Calculated properties

crystal	theory	remark	energy barrier for passing through the monolayer from its lowest-energy site [eV]
single rhodium adatom on suspended monolayer GaS without defects	rev-vdW-DF2 on r2SCAN+rVV10 geometries	not checked against measurements; may not be converged	2.36
single Ta atom on freestanding h-BN monolayer with a 21.8° tilt grain boundary of pentagon-heptagon (5-7) pairs containing N-N bonds	r2SCAN+rVV10	not checked against measurements	4.82